ZrTi3C2S2 (P3m1), neutral Zr vacancy, 32-atom cell
functional: r2SCAN
density of states within about 0.4 eV of the Fermi level: 0.323 states/eV per atom

Pt (I4/mmm), Au substituting for Pt, 1 in 32
functional: HSE06
density of states within about 0.4 eV of the Fermi level: 0.874 states/eV per atom